adsorbate-free Co (0001) facet, surface Co atom (bonded to 9 Co, and to O and C of the adsorbate; 0.1 Å above the adsorbate-free surface's top heavy atom) beside the adsorbed product of the step OMe* → O* + CH3* (earlier: OMe is adsorbed alone), coverage 1.19 × 10¹⁴ cm⁻²; RPBE ΔSCF on r2SCAN+rVV10 geometries (remark: its calibration, in a metal, may not carry over; the product may have lower forms; about the mean of a spin-split line); Co 2p3/2 binding energy (referenced to the Fermi level, calibrated to one measured line) 778.25 eV